Computed values

the Ge-N bond-breaking reaction in wet etching of an oxidized germanium nitride surface (modeled as the cluster GeF3-NHGe(OH)3) by aqueous HF (extra explicit waters: 3, etchant: 1 M, mechanism: associative) was studied in PBE0-D3(BJ)/SMD//B3LYP-D4 (remark: this method missed its lab check), where its free energy of the pre-reaction complex with respect to the isolated reactants at 25 °C equals 16.6 kJ/mol, its Gibbs free energy difference ΔG at 25 °C of transition state 1 (Ge-O formation accompanied by H transfer) with respect to the sum of the isolated reactants equals 24.2 kJ/mol, its Gibbs free energy at 25 °C of adduct intermediate Int1 referenced to the infinitely separated reactants equals -1.4 kJ/mol, its G_rel of intermediate 2 (adduct, 25 °C, reference: reactants at infinite separation) equals 6.9 kJ/mol, its Gibbs energy of the third reaction intermediate (adduct) minus the summed Gibbs energies of the individual reactants at 25 °C equals -21.9 kJ/mol and its fourth-TS Gibbs energy measured from the separated reactants, Ge-F forms and H transfer, 25 °C equals -6.7 kJ/mol. Within r2SCAN-D4/SMD//B3LYP-D4, Si-Si back-bond oxidation of edge Si(OH)2-Si on an H-saturated Si10 cluster mimicking a (100) silicon face, by H2O2 and F⁻ in water (stepwise oxidation by 1 molar preassociated etchant with 3 added explicit waters) (remark: this method missed its lab check) is found to have a free energy of the pre-reaction complex with respect to the isolated reactants at 25 °C of -7.9 kJ/mol, a G_rel of the 1st TS (forming Si–F bond, 25 °C, zero at separated reactants) of 32.7 kJ/mol, a Gibbs free energy at 25 °C of adduct intermediate Int1 referenced to the infinitely separated reactants of 12.9 kJ/mol, a relative Gibbs energy of TS2 (Si-Si cleavage, 25 °C, separated reactants = 0) of 23.1 kJ/mol, a ΔG(separated reactants → Int2) at 25 °C, with the bond cleaved and a new substituent on the central atom of -1.2 kJ/mol and a Gibbs energy of the third transition state relative to the separated reactants (Si-O forms, O-O breaks and 2 H transfers, 25 °C) of 20.7 kJ/mol. Within PBE0-D3(BJ)/SMD//B3LYP-D4, the aqueous Si(OSiH3)(OH)F-OSiH3 + H3PO4 + H3O⁺ reaction (Si–O cleavage, SiO2 cluster model) (3 extra explicit H2O, [preassociated etchant] = 1 M, associative mechanism) (remark: this method missed its lab check) is found to have a free energy of the pre-reaction complex with respect to the isolated reactants at 25 °C of 32.4 kJ/mol, a G_rel of the 1st TS (forming Si–O bond, 25 °C, zero at separated reactants) of 53.4 kJ/mol, a Gibbs free energy at 25 °C of adduct intermediate Int1 referenced to the infinitely separated reactants of 44.6 kJ/mol, a G_rel of the 2nd TS (H transfer, 25 °C, reference: reactants at infinite separation) of 67.5 kJ/mol, a G_rel of intermediate 2 (adduct, 25 °C, reference: reactants at infinite separation) of 67.5 kJ/mol and a G_rel of the product complex (25 °C, reference: infinitely separated reactants) of 32.1 kJ/mol. NH3-mediated Si–N bond cleavage in the Si(NHSiH3)3-NH2 cluster model of SiN_x in water (extra explicit waters: 3, etchant: 1 M, mechanism: associative) was studied in LC-ωPBE-D3(BJ)/SMD//B3LYP-D4 (remark: this method missed its lab check), where its free energy of the pre-reaction complex with respect to the isolated reactants at 25 °C equals 21.1 kJ/mol, its Gibbs free energy difference ΔG at 25 °C of transition state 1 (Si-O formation accompanied by H transfer) with respect to the sum of the isolated reactants equals 65.9 kJ/mol, its Gibbs free energy at 25 °C of adduct intermediate Int1 referenced to the infinitely separated reactants equals 65.8 kJ/mol, its G_rel of the 2nd TS (H transfer, 25 °C, reference: reactants at infinite separation) equals 68.4 kJ/mol, its G_rel of intermediate 2 (adduct, 25 °C, reference: reactants at infinite separation) equals 12.2 kJ/mol and its ΔG(isolated reactants → TS3) at 25 °C with the Si-N bond forming in TS3 equals 67.4 kJ/mol. Within r2SCAN-D4/SMD//B3LYP-D4, the aqueous oxidation of the Si-H bond of Si(SiH3)2F-H (a cluster model of silicon) by peracetic acid with HF (stepwise oxidation by 1 molar preassociated etchant with 3 added explicit waters) (remark: this method missed its lab check) is found to have a free energy of the pre-reaction complex with respect to the isolated reactants at 25 °C of 22.5 kJ/mol, a Gibbs free energy change for forming the intermediate adduct from the separated reactants at 25 °C of 30.9 kJ/mol, a Gibbs energy of the second transition state relative to the separated reactants, H–O forms, Si–H breaks, O–O breaks and 2 H transfers, 25 °C of 45.9 kJ/mol and a G_rel of the product complex (25 °C, reference: infinitely separated reactants) of -420.4 kJ/mol. neutral-water cleavage of the Si-Si bond in SiH3-SiH3, a cluster model for silicon, in the aqueous phase (with 1 more explicit water, in pure H2O, direct path bypassing any adduct) was studied in r2SCAN-D4/SMD//B3LYP-D4 (remark: this method missed its lab check), where its free energy of the pre-reaction complex with respect to the isolated reactants at 25 °C equals 19.4 kJ/mol, its ΔG(TS) relative to separated reactants (Si–O formation, Si–Si scission, H transfer, 25 °C) equals 149.9 kJ/mol and its G_rel of the product complex (25 °C, reference: infinitely separated reactants) equals -52.0 kJ/mol. the SiH(CH3)2-OSiH3 cluster (model of a silylated oxide or low-k film) undergoing Si-O bond scission by H3O⁺ acid hydrolysis in water (extra explicit waters: 3, etchant: 1 M, mechanism: associative) was studied in LC-ωPBE-D3(BJ)/SMD//B3LYP-D4 (remark: this method missed its lab check; probably too high, as the hydronium must stay beside the bond), where its free energy of the pre-reaction complex with respect to the isolated reactants at 25 °C equals 42.4 kJ/mol, its Gibbs free energy change for forming the intermediate adduct from the separated reactants at 25 °C equals 87.3 kJ/mol and its G_rel of the product complex (25 °C, reference: infinitely separated reactants) equals 52.1 kJ/mol. Within r2SCAN-D4/SMD//B3LYP-D4, Si–O bond scission by water in the low-k SiOCH cluster model Si(CH3)(OH)2–OSiH3 under aqueous conditions (2 additional explicit water molecules, pure water, associative mechanism) (remark: this method missed its lab check) is found to have a free energy of the pre-reaction complex with respect to the isolated reactants at 25 °C of 9.1 kJ/mol, a ΔG‡(TS1) relative to separated reactants (Si–O formation + 2 H transfers, 25 °C) of 92.9 kJ/mol, a Gibbs free energy at 25 °C of adduct intermediate Int1 referenced to the infinitely separated reactants of 94.5 kJ/mol, a G_rel of intermediate 2 (adduct, 25 °C, reference: reactants at infinite separation) of 55.3 kJ/mol, a free-energy change from the separated reactants to the third transition state at 25 °C (breaking of the Si-O bond and transfer of 3 H) of 99.4 kJ/mol and a G_rel of the product complex (25 °C, reference: infinitely separated reactants) of 19.5 kJ/mol.